Simulation summary

Task: estimate the r2SCAN+rVV10 result for Ga₅P₃Se₃ (space group Pmm2).
Answer: net moment 0.00 μB/atom

Q: What does DFT-r2SCAN give for LaRu₂RhB₂ (space group Pmma)?
A: The volume is 13.6 Å³/atom.